Relaxed structures from a DFT study of Bi on As's site at the perfect screw dislocation in GaAs (F-43m)

They can include metastable forms and reference structures, such as a clean host or a free molecule. Learned potentials proposed many of the starting structures, and made any amorphous part.

The defect in the dipole's cell (As287BiGa288, charge -1, net moment 1 μB), relaxed in r2SCAN:
576
Lattice="21.2493 -19.6576 2.0034 20.655 19.6576 -2.0062 0 0 16.0337" pbc="T T T"
Ga 30.106 10.239 -0.963
Ga 13.844 6.885 -0.675
As 13.848 9.335 -0.74
As 27.772 9.485 -0.745
As 25.464 6.187 -0.56
Ga 16.16 10.176 -0.594
Ga 23.127 10.262 -0.564
As 16.159 12.63 -0.553
Ga 25.431 13.564 -0.587
As 18.514 6.122 -0.504
Ga 20.824 6.964 -0.487
As 20.814 9.419 -0.526
As 23.118 12.719 -0.501
Ga 18.466 13.474 -0.466
Ga 18.542 3.67 -0.363
As 18.442 15.927 -0.315
Ga 20.74 16.785 -0.287
Ga 40.75 0.402 0.039
As 20.669 19.233 -0.012
Ga 5.793 0.486 0.116
Ga 29.94 0.579 0.306
Ga 14.121 -2.954 0.38
Ga 28.006 -2.817 0.448
As 5.69 2.926 0.387
Ga 35.978 3.605 0.451
As 33.672 2.734 0.636
Ga 8.005 3.7 0.619
As 11.853 -3.88 0.695
As 8.011 6.165 0.731
As 30.409 -6.953 0.826
Ga 11.811 -6.295 0.777
Ga 31.287 6.955 0.916
As 10.339 9.402 0.978
As 31.291 9.415 0.99
As 9.46 -6.963 1.125
Ga 10.332 6.943 1.06
Ga 32.732 -6.192 1.191
As 28.939 6.26 1.218
Ga 12.671 10.173 1.216
As 32.732 -3.737 1.257
As 12.728 2.784 1.328
Ga 28.962 3.834 1.297
Ga 26.614 10.291 1.301
As 15.022 6.084 1.373
As 17.329 9.376 1.428
As 24.297 9.458 1.425
As 26.615 12.751 1.371
Ga 14.984 13.45 1.437
Ga 7.042 -2.764 1.532
Ga 15.033 3.629 1.518
As 21.991 6.157 1.526
Ga 17.335 6.921 1.476
Ga 24.303 7 1.452
Ga 19.641 10.217 1.478
As 19.63 12.671 1.531
Ga 21.938 13.515 1.527
As 4.742 -3.635 1.59
Ga 35.04 -2.938 1.589
As 26.669 2.902 1.57
As 10.711 -0.567 1.659
As 19.71 2.85 1.678
Ga 22.013 3.7 1.665
As 21.903 15.968 1.687
Ga 12.944 0.37 1.914
Ga 26.604 0.427 1.878
As 17.495 -0.455 2.02
As 34.923 -0.498 1.956
As 24.33 -0.396 1.969
Ga 2.287 0.442 2.014
Ga 19.786 0.403 1.966
Ga 37.231 0.362 2.026
As 6.962 -0.33 2.099
As 20.012 -16.806 2.305
Ga 22.312 -15.95 2.315
As 22.195 -3.692 2.279
Ga 17.568 -2.905 2.27
Ga 24.499 -2.836 2.313
As 22.286 -13.497 2.449
As 19.922 -6.989 2.439
Ga 22.232 -6.144 2.439
As 15.267 -3.752 2.402
As 37.167 2.807 2.406
Ga 4.536 3.735 2.409
Ga 17.624 -12.745 2.499
Ga 24.596 -12.659 2.518
As 17.62 -10.286 2.547
As 24.594 -10.203 2.544
Ga 19.933 -9.445 2.492
Ga 15.278 -6.205 2.54
As 15.31 -13.585 2.603
As 26.91 -6.906 2.594
As 29.265 -3.631 2.567
Ga 10.611 -2.911 2.615
Ga 26.907 -9.358 2.673
As 9.178 3.015 2.72
Ga 12.965 -9.476 2.767
As 12.968 -7.026 2.778
Ga 29.24 -6.09 2.764
Ga 30.041 0.616 2.818
Ga 32.472 3.638 2.774
As 32.476 6.105 2.849
Ga 30.112 10.248 3.047
Ga 9.079 0.61 3.069
As 11.526 6.108 3.132
As 33.923 -7.037 3.212
Ga 8.289 -6.096 3.195
Ga 31.58 -2.874 3.241
Ga 11.526 3.642 3.227
As 30.127 3.012 3.257
Ga 13.847 6.911 3.334
Ga 27.783 7.013 3.278
As 13.841 9.368 3.265
As 27.782 9.47 3.274
As 8.315 -3.625 3.366
As 25.469 6.186 3.446
Ga 16.157 10.189 3.414
Ga 23.122 10.255 3.445
Ga 25.425 13.558 3.413
As 18.505 6.112 3.503
Ga 20.817 6.958 3.519
As 20.81 9.413 3.481
As 16.15 12.644 3.454
As 23.115 12.711 3.505
Ga 18.459 13.483 3.542
As 36.22 -3.757 3.586
As 16.218 2.808 3.582
Ga 18.529 3.656 3.646
Ga 25.496 3.728 3.559
Ga 38.517 -2.908 3.707
Ga 3.546 -2.829 3.653
As 23.187 2.888 3.683
As 18.431 15.937 3.694
Ga 20.73 16.791 3.724
As 27.919 -0.319 3.85
As 38.453 -0.458 3.976
As 3.394 -0.391 3.996
As 20.953 -0.424 3.988
Ga 16.257 0.37 3.962
Ga 23.232 0.437 3.957
Ga 40.743 0.4 4.019
As 20.65 19.24 4
As 13.93 -0.483 4.066
Ga 33.819 0.316 4.077
Ga 5.659 0.443 4.078
As 31.595 -0.616 4.17
As 23.483 -16.768 4.294
Ga 18.82 -16.003 4.341
As 18.734 -3.728 4.287
Ga 21.034 -2.873 4.253
Ga 18.76 -6.182 4.437
As 25.705 -3.632 4.374
Ga 14.077 -2.927 4.388
Ga 28.016 -2.752 4.415
As 5.713 2.911 4.396
As 18.8 -13.544 4.482
As 25.765 -13.47 4.528
Ga 21.111 -12.698 4.461
As 21.105 -10.24 4.499
Ga 23.42 -9.397 4.531
As 16.452 -7.023 4.529
As 23.414 -6.939 4.468
Ga 35.963 3.613 4.476
Ga 16.455 -9.478 4.568
Ga 25.731 -6.09 4.553
Ga 14.143 -12.764 4.654
Ga 28.078 -12.647 4.696
As 14.145 -10.31 4.72
As 28.081 -10.195 4.699
As 11.743 -3.661 4.681
As 33.662 2.755 4.667
Ga 8 3.837 4.678
As 30.418 -6.955 4.836
Ga 11.758 -6.146 4.778
As 7.991 6.258 4.753
Ga 30.407 -9.409 4.927
Ga 31.283 6.935 4.921
As 10.343 9.415 4.984
As 31.287 9.4 4.994
As 9.451 -6.944 5.142
Ga 10.337 6.96 5.064
Ga 32.763 -6.246 5.196
As 32.776 -3.828 5.246
As 28.958 6.167 5.241
Ga 12.672 10.183 5.241
Ga 26.602 10.299 5.298
As 12.721 2.734 5.366
Ga 28.964 3.696 5.358
As 15.016 6.069 5.378
As 17.327 9.373 5.431
As 24.293 9.45 5.432
As 26.599 12.749 5.378
Ga 7.061 -2.806 5.505
Ga 15.029 3.607 5.534
As 21.987 6.157 5.531
Ga 17.331 6.915 5.483
Ga 24.299 6.992 5.457
Ga 19.64 10.217 5.485
As 19.633 12.673 5.535
Ga 14.984 13.452 5.456
Ga 21.943 13.521 5.533
As 4.747 -3.649 5.59
Ga 35.051 -2.94 5.601
As 26.644 2.921 5.582
Ga 9.042 0.559 5.674
As 19.71 2.85 5.68
Ga 22.015 3.703 5.663
As 21.915 15.976 5.688
Ga 26.741 0.474 5.83
Ga 19.769 0.4 5.933
As 17.489 -0.464 5.962
As 35.076 -0.499 5.989
As 6.835 -0.385 6.029
As 24.429 -0.379 5.972
Ga 37.33 0.36 6.034
Ga 12.847 0.329 6.13
Ga 2.284 0.442 6.054
As 20.005 -16.809 6.308
Ga 22.307 -15.959 6.316
As 22.207 -3.683 6.291
Ga 17.558 -2.911 6.263
Ga 24.512 -2.823 6.319
Ga 22.237 -6.139 6.449
As 15.26 -3.762 6.382
As 37.185 2.803 6.408
Ga 4.532 3.732 6.389
As 22.287 -13.503 6.454
Ga 17.622 -12.741 6.511
Ga 24.598 -12.66 6.526
Ga 19.933 -9.441 6.503
As 19.925 -6.984 6.452
Ga 15.275 -6.216 6.534
As 15.309 -13.579 6.623
As 17.621 -10.282 6.56
As 24.592 -10.205 6.55
As 26.908 -6.919 6.597
As 29.244 -3.631 6.561
Ga 12.959 -9.483 6.74
Ga 26.912 -9.377 6.674
As 12.958 -7.027 6.724
As 9.172 2.873 6.652
Ga 29.232 -6.089 6.765
Ga 10.609 -3.013 6.827
Ga 32.426 3.616 6.806
As 32.457 6.092 6.865
As 10.695 -0.588 7.085
As 31.669 -0.516 7.093
As 11.51 6.103 7.134
Ga 30.107 10.237 7.051
As 33.923 -7.029 7.249
Ga 8.268 -6.104 7.213
Ga 31.576 -2.934 7.164
Ga 11.481 3.642 7.202
Ga 27.768 7.038 7.242
As 30.108 2.868 7.349
Ga 13.843 6.89 7.337
As 13.847 9.341 7.266
As 27.772 9.482 7.261
As 8.272 -3.647 7.405
Ga 16.159 10.178 7.421
Ga 25.431 13.564 7.428
As 18.514 6.122 7.511
As 25.466 6.184 7.451
Ga 20.824 6.964 7.529
As 20.814 9.419 7.489
Ga 23.127 10.262 7.451
As 16.158 12.632 7.46
As 23.117 12.719 7.514
Ga 18.465 13.476 7.55
As 36.217 -3.755 7.608
As 16.243 2.813 7.596
Ga 25.486 3.726 7.594
Ga 38.515 -2.909 7.725
Ga 3.561 -2.821 7.655
As 23.175 2.89 7.688
Ga 18.542 3.67 7.652
As 18.443 15.93 7.698
Ga 20.74 16.786 7.728
As 27.764 -0.4 7.937
Ga 23.206 0.437 7.917
As 38.466 -0.46 8.013
As 3.49 -0.378 8.009
As 20.915 -0.421 7.976
Ga 33.777 0.308 8
Ga 16.424 0.378 7.963
Ga 40.74 0.402 8.041
As 20.665 19.235 7.994
As 14.184 -0.505 8.052
Ga 5.792 0.486 8.132
As 23.477 -16.765 8.304
Ga 18.826 -15.996 8.348
As 18.719 -3.723 8.292
Ga 21.021 -2.87 8.254
Ga 18.75 -6.178 8.444
As 25.686 -3.662 8.385
Ga 14.121 -2.954 8.396
Ga 27.999 -2.82 8.447
Ga 29.956 0.556 8.383
As 5.69 2.925 8.403
As 18.805 -13.542 8.488
As 25.766 -13.47 8.538
Ga 21.114 -12.699 8.466
As 21.106 -10.245 8.505
Ga 23.418 -9.405 8.539
As 16.438 -7.016 8.538
As 23.407 -6.951 8.477
Ga 35.977 3.612 8.471
Ga 16.444 -9.475 8.577
Ga 25.721 -6.114 8.559
Ga 8.005 3.699 8.635
Ga 14.125 -12.754 8.665
Ga 28.074 -12.628 8.739
As 14.123 -10.287 8.728
As 28.079 -10.18 8.725
As 11.852 -3.88 8.711
As 33.675 2.744 8.661
As 8.011 6.164 8.747
As 30.413 -6.947 8.841
Ga 11.811 -6.295 8.793
Ga 30.413 -9.406 8.938
Ga 31.289 6.958 8.929
As 10.34 9.4 8.993
As 31.292 9.418 9.005
As 9.46 -6.964 9.141
Ga 10.332 6.941 9.075
Ga 32.736 -6.173 9.204
As 28.93 6.294 9.229
Ga 12.674 10.167 9.228
As 32.732 -3.712 9.266
As 12.728 2.784 9.344
Ga 28.945 3.878 9.297
Ga 26.615 10.289 9.312
As 15.022 6.086 9.386
As 17.329 9.375 9.442
As 24.298 9.456 9.44
As 26.616 12.75 9.384
Ga 7.042 -2.764 9.548
Ga 15.033 3.63 9.533
As 21.993 6.156 9.541
Ga 17.336 6.92 9.491
Ga 24.305 6.999 9.464
Ga 19.641 10.216 9.494
As 19.63 12.671 9.547
Ga 14.987 13.442 9.455
Ga 21.938 13.516 9.543
As 4.741 -3.635 9.606
Ga 35.046 -2.931 9.62
As 26.663 2.909 9.588
As 10.712 -0.567 9.676
As 19.71 2.85 9.693
Ga 22.013 3.699 9.677
As 21.904 15.968 9.702
Ga 12.945 0.37 9.931
Ga 26.554 0.43 9.864
As 17.495 -0.454 10.033
As 34.992 -0.48 9.975
As 24.294 -0.401 9.976
Ga 2.284 0.441 10.026
Ga 19.787 0.403 9.976
Ga 37.285 0.377 10.038
As 6.96 -0.33 10.115
As 20.011 -16.806 10.316
Ga 22.31 -15.953 10.328
As 22.19 -3.694 10.294
Ga 17.568 -2.905 10.285
Ga 24.492 -2.838 10.325
As 15.268 -3.751 10.418
As 37.186 2.821 10.418
Ga 4.535 3.732 10.425
As 22.284 -13.499 10.463
Ga 17.625 -12.742 10.516
Ga 24.594 -12.664 10.533
Ga 19.932 -9.444 10.509
As 19.92 -6.989 10.455
Ga 22.23 -6.146 10.455
As 15.311 -13.579 10.62
As 17.62 -10.284 10.563
As 24.589 -10.209 10.56
As 26.897 -6.921 10.611
Ga 15.279 -6.205 10.556
As 29.235 -3.665 10.588
Ga 10.611 -2.911 10.631
Ga 26.901 -9.37 10.69
As 9.177 3.014 10.737
Ga 12.966 -9.473 10.781
As 12.969 -7.024 10.793
Ga 29.225 -6.12 10.782
Ga 32.487 3.646 10.777
Ga 29.791 0.772 10.875
As 32.476 6.114 10.868
Ga 9.077 0.61 11.085
As 11.526 6.106 11.149
Ga 30.112 10.252 11.063
As 33.928 -7.045 11.22
Ga 8.289 -6.096 11.21
Ga 11.525 3.641 11.243
Ga 31.557 -3.045 11.297
As 30.104 3.125 11.288
Ga 13.848 6.907 11.349
Ga 27.776 7.028 11.296
As 13.842 9.363 11.28
As 27.78 9.481 11.291
As 8.315 -3.625 11.383
Ga 16.159 10.184 11.431
Ga 25.427 13.555 11.429
As 18.506 6.111 11.519
As 25.466 6.19 11.463
Ga 20.818 6.956 11.535
As 20.811 9.412 11.497
Ga 23.124 10.254 11.46
As 16.154 12.638 11.47
As 23.115 12.71 11.521
As 36.233 -3.763 11.601
As 16.218 2.809 11.598
Ga 25.489 3.732 11.577
Ga 18.462 13.481 11.559
Ga 38.53 -2.906 11.725
Ga 3.546 -2.829 11.669
As 23.182 2.89 11.7
Ga 18.53 3.656 11.663
As 18.437 15.935 11.712
Ga 20.735 16.791 11.742
As 27.802 -0.329 11.879
As 38.481 -0.454 11.996
As 3.39 -0.391 12.012
As 20.943 -0.424 12.005
Ga 16.26 0.371 11.978
Ga 23.216 0.44 11.972
Ga 40.764 0.403 12.037
As 20.654 19.24 12.025
As 13.933 -0.483 12.082
Ga 5.656 0.442 12.095
Ga 34.073 0.437 12.105
As 23.482 -16.768 12.309
As 18.733 -3.727 12.304
Ga 21.032 -2.873 12.27
Bi 31.617 -0.512 12.307
Ga 18.835 -15.994 12.354
As 25.691 -3.635 12.393
Ga 14.078 -2.926 12.404
Ga 28.003 -2.77 12.437
As 5.711 2.909 12.413
As 18.807 -13.536 12.497
As 25.763 -13.473 12.544
Ga 21.117 -12.694 12.477
As 21.107 -10.237 12.515
Ga 23.421 -9.397 12.548
As 16.452 -7.019 12.546
As 23.41 -6.94 12.485
Ga 18.76 -6.18 12.454
Ga 36.016 3.666 12.488
Ga 16.458 -9.473 12.584
Ga 25.726 -6.095 12.571
Ga 14.145 -12.755 12.668
Ga 28.076 -12.653 12.713
As 14.146 -10.303 12.735
As 28.078 -10.203 12.717
As 11.744 -3.66 12.697
As 33.721 2.831 12.68
Ga 7.998 3.834 12.695
Ga 11.759 -6.145 12.794
As 7.989 6.254 12.771
Ga 30.406 -9.423 12.946
As 30.417 -6.972 12.855
Ga 31.282 6.945 12.937
As 10.343 9.407 13.004
As 31.288 9.407 13.011
Ga 10.336 6.953 13.082
As 9.451 -6.941 13.158
Ga 32.776 -6.312 13.226
As 32.802 -3.901 13.286
As 28.948 6.203 13.269
Ga 12.677 10.16 13.266
Ga 26.602 10.299 13.321
As 12.721 2.734 13.383
Ga 28.939 3.746 13.39
As 15.016 6.069 13.396
As 17.328 9.371 13.449
As 24.293 9.451 13.45
As 26.599 12.749 13.397
Ga 7.061 -2.807 13.522
As 21.987 6.157 13.549
Ga 17.331 6.913 13.5
Ga 24.299 6.993 13.476
Ga 19.642 10.215 13.502
Ga 14.989 13.44 13.473
Ga 21.945 13.519 13.55
As 4.747 -3.65 13.606
Ga 35.071 -2.959 13.612
As 26.633 2.931 13.604
Ga 15.03 3.606 13.551
As 19.635 12.672 13.553
Ga 9.041 0.558 13.691
As 19.709 2.85 13.699
Ga 22.014 3.703 13.684
As 21.916 15.975 13.706
Ga 26.686 0.485 13.872
As 17.491 -0.463 13.982
As 35.162 -0.51 14.022
As 6.833 -0.386 14.045
As 24.394 -0.379 13.997
Ga 19.77 0.4 13.956
Ga 12.848 0.329 14.146
Ga 2.287 0.442 14.075
Ga 37.4 0.371 14.072
As 20.014 -16.806 14.324
Ga 22.313 -15.957 14.334
As 22.204 -3.681 14.31
Ga 17.559 -2.91 14.281
Ga 24.507 -2.822 14.343
As 15.26 -3.76 14.399
As 37.202 2.812 14.424
Ga 4.532 3.732 14.408
As 22.29 -13.502 14.471
Ga 17.642 -12.719 14.527
Ga 24.6 -12.66 14.543
Ga 19.941 -9.432 14.521
As 19.928 -6.978 14.47
Ga 22.238 -6.136 14.468
As 15.332 -13.54 14.639
As 17.629 -10.266 14.577
As 24.591 -10.206 14.567
As 26.903 -6.926 14.614
Ga 15.276 -6.213 14.552
As 29.23 -3.65 14.584
Ga 26.91 -9.382 14.691
As 12.959 -7.024 14.741
As 9.171 2.871 14.67
Ga 12.961 -9.479 14.757
Ga 29.228 -6.109 14.782
Ga 10.609 -3.013 14.844
Ga 32.442 3.637 14.824
As 32.462 6.106 14.88
As 10.695 -0.588 15.101
As 31.663 -0.606 15.105
Ga 8.268 -6.104 15.231
Ga 31.576 -3.038 15.192
Ga 11.481 3.64 15.22
As 11.51 6.101 15.153
As 33.932 -7.057 15.282
As 30.119 2.88 15.336
Ga 27.766 7.042 15.28
As 8.272 -3.647 15.423
As 36.225 -3.765 15.624
As 16.243 2.814 15.614
Ga 25.482 3.73 15.62
Ga 38.521 -2.911 15.743
Ga 3.562 -2.822 15.673
As 23.173 2.89 15.71
As 27.756 -0.4 15.943
As 3.491 -0.379 16.03
As 20.915 -0.42 16.003
Ga 33.815 0.313 15.961
Ga 16.424 0.378 15.983
Ga 23.207 0.438 15.957
As 14.184 -0.505 16.07
As 38.479 -0.465 16.061
As 23.477 -16.765 16.323
As 18.72 -3.721 16.311
Ga 21.022 -2.868 16.276
Ga 18.842 -15.99 16.367
As 25.69 -3.658 16.403
As 18.812 -13.536 16.506
Ga 21.12 -12.695 16.484
As 21.109 -10.241 16.523
As 23.409 -6.948 16.494
Ga 18.751 -6.176 16.463
As 25.766 -13.47 16.556
Ga 16.447 -9.47 16.596
Ga 23.422 -9.401 16.558
As 16.439 -7.013 16.556
Ga 25.724 -6.11 16.578
Ga 14.132 -12.745 16.683
As 14.125 -10.281 16.745
As 28.077 -10.182 16.742
Ga 28.073 -12.63 16.757
Ga 30.411 -9.412 16.956
